Calculated properties

When AgZnInTe3 in I-42d is calculated with r²SCAN+rVV10, the average volume per atom is 31.6 A^3/atom.